Computed values

We ran SevenNet-l3i5 (machine-learned potential) on a (010)-oriented surface of TaW2B4 [No. 71] (8.0 Å thick film) and found that its surface energy σ is 2.97 J m-2.
When Li substituting for Ge in A15 Nb3Ge [Pm-3n] (1 in 8) is calculated with PET-OMat-S (machine-learned potential), the energy of substitution is 2.91 eV.
We ran PBEsol on Ni-site Re in L12 Ni3Ge (1 out of 24) and found that its DOS within ~0.4 eV of E_F is 0.753 states/eV per atom.
We ran HSE06 on the (10-11) surface of Pt2B [P63/mmc] (9.8 Å film) (remark: doubtful: it includes the strain energy of another functional's geometry) and found that its surface energy σ is 1.11 J m-2.
We ran vdW-DF2 on a (11-20)-oriented surface of MoGeO2 [No. 166] (4.2 Å thick film) (remark: doubtful: it includes the strain energy of another functional's geometry) and found that its surface energy σ is 0.87 J m-2.
We ran PBEsol+D3(BJ) on the (100) surface of BaGaAl [P4/nmm] (6.7 Å film) (remark: doubtful: it includes the strain energy of another functional's geometry) and found that its surface energy σ is 1.04 J m-2.
We ran HSE06+D3 on Hf3Zr2Se10 [No. 12] and found that its calculated band-gap energy is 1.06 eV.
We ran LDA on Cu-site Ni (site 3 of 4) in Ag2Cu4Al [No. 160] (doped with 25% nickel) (remark: doubtful) and found that its net spin magnetisation per cell is 0.001 μB and its largest on-site spin moment is 0.001 μB.
We ran TASK on a (11-20)-oriented surface of Rb2NaMnH6 [No. 164] (5.9 Å thick film) and found that its calculated band-gap energy is 0.00 eV.
When BaSrSeTe [No. 160] is calculated with HSEsol, the calculated band-gap energy is 2.37 eV.
When SnGe3Se3Te [Amm2] is calculated with PBEsol, the cell volume per atom is 24.0 A^3/atom.
When a neutral Se vacancy (site 2 of 2) in Cd3SeTe2 [No. 8] (36-atom supercell, referenced to the pure elements) is calculated with PET-OMat-S+D3(BJ) (machine-learned potential), the formation energy is 2.63 eV.
When a neutral S vacancy (site 2 of 2) in Pb8S4Se3Te [No. 2] (calculated in a cell of 32 atoms) is calculated with SCAN+rVV10, the calculated largest eigenvalue gap in the neighborhood of the Fermi level is 0.322 eV and the calculated HOMO-LUMO energy gap ΔE_HL is 0.322 eV.
When NaCrSe2 [R3m] is calculated with LDA (remark: doubtful: it includes the strain energy of another functional's geometry), the formation energy from the elements is -0.73 eV/atom.
We ran PBEsol on a (10-10)-oriented surface of Zr3RuRh2 [No. 164] (15.9 Å thick film) and found that its surface energy σ is 1.93 J m-2.
We ran PBEsol on neutral Hf on the Mg site in MgHfFe4 [No. 216] (calculated in a cell of 24 atoms) and found that its DOS within ~0.4 eV of E_F is 0.836 states/eV per atom, its spin polarization around the Fermi energy is 3.75 %, its net spin magnetisation per cell is 22.74 μB and its largest on-site spin moment is 1.627 μB.
We ran LAK on a (110)-oriented surface of NbN [No. 109] (4.1 Å thick film) and found that its calculated band-gap energy is 0.00 eV. In the lab, bulk NbN (phase not stated) shows a band gap of 0 eV (a metal, no gap).
We ran HSE06 on a (110)-oriented surface of FeZn [No. 123] (10.7 Å thick film) (remark: doubtful: the cells may be in different spin or electronic states, so their differences needn't come from the stated change) and found that its work function is 4.27 eV.
When RhZn2Ga [No. 194] is calculated with PBEsol, the cell volume per atom is 14.9 A^3/atom.
When a neutral Si vacancy (site 4 of 10) in SnGe3Si10 [No. 160] (calculated in a cell of 42 atoms) is calculated with r2SCAN, the avg. 1NN radial relaxation around the defect (+ outward, − inward) is -0.491 Å and the greatest distance moved by any host atom is 2.070 Å.
We ran vdW-DF2 on a (110)-oriented surface of La2Ti2O7 [No. 12] (11.6 Å thick film) and found that its IP is 6.45 eV.
We ran r2SCAN on Zn substituting for Cd in BeCd2O3 [Cmc21] (1 in 16) and found that its energy of substitution is -0.69 eV.
When the (010) surface of RhCu5Al6 [Cmmm] (6.3 Å film) is calculated with PET-OMat-S (machine-learned potential), the surface energy σ is 1.03 J m-2.
When MgBe3Ge4P8 [C2] is calculated with HSE06, the energy at which optical absorption first reaches 10 per micrometre is 3.235 eV, the reflectance at 589 nm is 27.03 %, the index of refraction at 589 nm is 3.166, the absorption index k at 589 nm is 0.003, the index of refraction at 193 nm is 2.321 and the absorption index k at 193 nm is 2.876.